First-principles data

Li$_3$Ag$_3$ZnF$_8$ in R-3m, rhombohedral by r²SCAN shifted to the HSE06 gap => refractive index at 589 nm (E ⊥ c) 1.65, c-axis refractive index at 589 nm 1.64
KPaTeO6 in P-31c by r²SCAN shifted to the HSE06 gap => refractive index at 589 nm (E ⊥ c) 1.88, c-axis refractive index at 589 nm 1.71
Cs$_2$Cu$_2$NiF$_6$ in C2/m, monoclinic by r²SCAN+U shifted to the HSE06 gap => n (E ∥ b, λ = 589 nm) 1.63, refractive index n$_a$ at 589 nm 1.67, n(589 nm, E ⊥ ab) 1.78
EuCuTeO$_6$ in P-31c, trigonal by r²SCAN shifted to the HSE06 gap => refractive index at 589 nm (E ⊥ c) 2.33, c-axis refractive index at 589 nm 2.21
Fe$_2$P$_2$O$_7$ (ferrous pyrophosphate) in P2$_1$/c, monoclinic by r²SCAN+U shifted to the HSE06 gap => refractive index (589 nm, 36° from c) 1.72, refractive index n at 11° from [100] (λ = 589 nm) 1.75, n (E ∥ b, λ = 589 nm) 1.76
C2H7MnO8P in P21/c by r²SCAN+U+rVV10 shifted to the HSE06 gap => refractive index n at 29° from [100] (λ = 589 nm) 1.56, n (E ∥ b, λ = 589 nm) 1.67, refractive index (589 nm, 48° from c) 1.70
Yb$_2$(C$_2$O$_4$)(HPO$_3$)$_2$·4H$_2$O in P-1, triclinic by r²SCAN shifted to the HSE06 gap => principal refractive index at 589 nm (44° from b) 1.52, principal refractive index at 589 nm (46° from b) 1.57, refractive index (589 nm, 37° from c) 1.61
Cs$_2$GeTe$_4$ in Pnma, orthorhombic by r²SCAN+rVV10 shifted to the HSE06 gap => refractive index n$_a$ at 589 nm 3.30, n (E ∥ b, λ = 589 nm) 3.05, c-axis refractive index at 589 nm 3.16
Sr$_6$Bi$_3$P in P2$_1$/c, monoclinic by r²SCAN shifted to the HSE06 gap + SOC => n (E ∥ b, λ = 589 nm) 3.32, n(589 nm) nearly ⊥ bc 3.35, refractive index (589 nm, 5° from c) 3.64
CsKPb$_2$As$_2$ in P3m1, trigonal by r²SCAN shifted to the HSE06 gap + SOC => refractive index at 589 nm (E ⊥ c) 3.82, c-axis refractive index at 589 nm 2.89
CsNa2NpO5 in Immm by r²SCAN shifted to the HSE06 gap + SOC => refractive index n$_a$ at 589 nm 1.95, n (E ∥ b, λ = 589 nm) 1.97, c-axis refractive index at 589 nm 1.97
ZnV$_3$O(PO$_4$)$_3$ in P2$_1$/m, monoclinic by r²SCAN+U shifted to the HSE06 gap => refractive index (589 nm, 23° from c) 1.81, n (E ∥ b, λ = 589 nm) 1.81, refractive index n at 34° from [100] (λ = 589 nm) 1.88
C8H7CuIN3 in P-1 by r²SCAN+rVV10 shifted to the HSE06 gap => refractive index n at 49° from [100] (λ = 589 nm) 1.80, refractive index (589 nm, 49° from c) 2.17, principal refractive index at 589 nm (34° from b) 2.29
WH2Br6 in C2/c by r²SCAN+U+rVV10 shifted to the HSE06 gap => refractive index (589 nm, 37° from c) 2.06, n (E ∥ b, λ = 589 nm) 2.34, refractive index n at 31° from [100] (λ = 589 nm) 2.44
BaLaSb$_2$Te$_6$ in P2$_1$/c, monoclinic by r²SCAN+rVV10 shifted to the HSE06 gap => refractive index n at 35° from [100] (λ = 589 nm) 3.81, refractive index (589 nm, 32° from c) 4.28, n (E ∥ b, λ = 589 nm) 4.93
BaTe in P63/mmc by r²SCAN+rVV10 shifted to the HSE06 gap => refractive index at 589 nm (E ⊥ c) 2.48, c-axis refractive index at 589 nm 2.83 [expt.: BaTe (Fm-3m): refractive index = 2.44 (at 589 nm); BaTe (cubic, Fm-3m): refractive index = 2.44 (at 589 nm, 298 K)]
MnCr2Se3S in Cm by r²SCAN shifted to the HSE06 gap => n (E ∥ b, λ = 589 nm) 4.11, refractive index (589 nm, 51° from c) 4.31, refractive index n at 24° from [100] (λ = 589 nm) 4.38
BaAg$_2$SiSe$_2$S$_2$ in C2, monoclinic by r²SCAN+rVV10 shifted to the HSE06 gap => n(589 nm) nearly ⊥ bc 2.48, refractive index (589 nm, 6° from c) 2.70, n (E ∥ b, λ = 589 nm) 2.70
La3MoO6 in R-3 by r²SCAN+U shifted to the HSE06 gap => refractive index at 589 nm (E ⊥ c) 2.19, c-axis refractive index at 589 nm 2.16
Gd$_3$Si$_2$O$_8$Br in Ima2, orthorhombic by r²SCAN shifted to the HSE06 gap => refractive index n$_a$ at 589 nm 1.84, n (E ∥ b, λ = 589 nm) 1.85, c-axis refractive index at 589 nm 1.84
Ti2WO6 in C2/m by r²SCAN+U shifted to the HSE06 gap => refractive index (589 nm, 4° from c) 2.23, n(589 nm) nearly ⊥ bc 2.34, n (E ∥ b, λ = 589 nm) 2.56
Na$_3$Mg$_2$SbO$_6$ in C2/m, monoclinic by r²SCAN shifted to the HSE06 gap => n(589 nm, E ⊥ ab) 1.70, n (E ∥ b, λ = 589 nm) 1.74, refractive index n$_a$ at 589 nm 1.74
LaCuNb$_2$O$_7$Br in P4/mmm, tetragonal by r²SCAN shifted to the HSE06 gap => refractive index at 589 nm (E ⊥ c) 2.80, c-axis refractive index at 589 nm 2.40
FrK$_2$VO$_4$ in I-42m, tetragonal by r²SCAN+U shifted to the HSE06 gap => refractive index at 589 nm (E ⊥ c) 1.79, c-axis refractive index at 589 nm 1.78
K$_2$Ni$_3$PdF$_{12}$ in R-3m, rhombohedral by r²SCAN+U shifted to the HSE06 gap => refractive index at 589 nm (E ⊥ c) 1.82, c-axis refractive index at 589 nm 1.97
AgTiF$_6$ in P-1, triclinic by r²SCAN shifted to the HSE06 gap => refractive index (589 nm, 39° from c) 1.63, refractive index (589 nm, 51° from c) 1.79, refractive index n at 27° from [100] (λ = 589 nm) 1.81
YPuO$_4$ in P4/mmm, tetragonal by r²SCAN shifted to the HSE06 gap => refractive index at 589 nm (E ⊥ c) 3.40, c-axis refractive index at 589 nm 2.66
Ca$_{11}$InP$_9$ in Iba2, orthorhombic by r²SCAN shifted to the HSE06 gap => refractive index n$_a$ at 589 nm 3.38, n (E ∥ b, λ = 589 nm) 3.47, c-axis refractive index at 589 nm 3.46
Na$_2$PbMgO$_4$ in P2/m, monoclinic by r²SCAN shifted to the HSE06 gap => refractive index (589 nm, 31° from c) 1.91, n (E ∥ b, λ = 589 nm) 1.99, refractive index n at 13° from [100] (λ = 589 nm) 2.09
BaSrNH in R3m, rhombohedral by r²SCAN shifted to the HSE06 gap => refractive index at 589 nm (E ⊥ c) 2.56, c-axis refractive index at 589 nm 2.54
W$_2$MoTe$_2$Se$_4$ in P3m1, trigonal by r²SCAN shifted to the HSE06 gap + SOC => refractive index at 589 nm (E ⊥ c) 4.54, c-axis refractive index at 589 nm 3.42
CsRuIO$_6$ in P312, trigonal by r²SCAN shifted to the HSE06 gap => refractive index at 589 nm (E ⊥ c) 3.10, c-axis refractive index at 589 nm 1.88